1. TiCu2Ga5 (space group I4/mmm), +1% biaxial strain in the (001) plane: r²SCAN a-axis lattice constant 3.873 Å, lattice parameter c 15.44 Å, density ρ 7.512 g cm⁻³, nearest-neighbor distance averaged over all atoms 2.630 Å, shortest bond length from Cu to its first coordination sphere 2.594 Å, longest Cu bond length in the first coordination shell 2.739 Å